First-principles data

Fe3Au3O8 (#155)
functional: TPSS
DOS near EF (about ±0.4 eV): 0.513 states/eV per atom
spin polarisation of the electronic states near the Fermi level: -53.82 %
maximum local spin moment: 2.467 μ_B

TaMoSn2S8 (#25), +1% biaxial strain in the (010) plane, other dimensions held
functional: rev-vdW-DF2
remark: doubtful: it relaxed to a cell whose proportions differ from the given one's by over 8%
DOS near EF (about ±0.4 eV): 0.460 states/eV per atom
E_strain: 1.196 meV atom⁻¹
mean in-plane stress σ∥ (positive = tensile): 0.990 GPa

La2Ru3Pt3B4 (#191)
functional: optB88-vdW
DOS near EF (about ±0.4 eV): 0.484 states/eV per atom

RuCoNi2Si8 (#160), at 2 GPa
functional: r2SCAN
DOS near EF (about ±0.4 eV): 0.240 states/eV per atom

SnW3O8 (#148), on the lattice of Zr3SnO8
functional: PBEsol
DOS near EF (about ±0.4 eV): 0.393 states/eV per atom

W2CrOsO12 (Imm2)
functional: SCAN
DOS near EF (about ±0.4 eV): 0.283 states/eV per atom

tungsten disulfide (#31)
functional: LDA
DOS near EF (about ±0.4 eV): 0.298 states/eV per atom

titanium aluminum carbide 312 MAX phase, +3% uniaxial strain along [0001]
functional: PBE
DOS near EF (about ±0.4 eV): 0.353 states/eV per atom
E_strain: 8.727 meV atom⁻¹
stress along the uniaxial loading direction (positive for tension): 7.699 GPa